Calculations on substitutional Fe on the Pt site (site 2 of 2) in Zn4AuPt3 (P4/mmm, tetragonal) (site fraction 1/12) with r2SCAN meta-GGA yield a density of states within about 0.4 eV of the Fermi level of 0.271 states/eV per atom, a spin polarisation near the Fermi level of -12.72 %, a net spin moment of the cell of 2.343 μB and a largest spin moment on one atom of 2.727 μB.